With r2SCAN meta-GGA, we obtain for a (311̄) slab of Y₂Hf₂N₃ [C2/m] a r2SCAN-calculated hydrogen adsorption energy ΔE_H of -1.11 eV, a r2SCAN-calculated nitrogen adsorption energy ΔE_N of -3.16 eV and an E_ads(H) − E_ads(N) (r2SCAN) of 2.041 eV.